First-principles data

PBEsol ΔSCF on r²SCAN+rVV10 geometries predicts that a surface Ta atom (bonded to 10 Ta, and to C of the adsorbate; level with the adsorbate-free surface's top heavy atom) beside reacted Pt(MeCp)Me3 (split into C8H13Pt (on Ta) and CH3 (on Ta)) on bare Ta(110) (coverage 0.81 per nm²) (remark: its lab check passed, but had no case like this; other products may be lower) has a Ta 4f7/2 BE (vs. E_F, one-point calibration to experiment) of 21.86 eV and a tantalum 4f7/2 core-electron binding energy shift (ΔCEBE) from the same level in the substrate of 0.29 eV.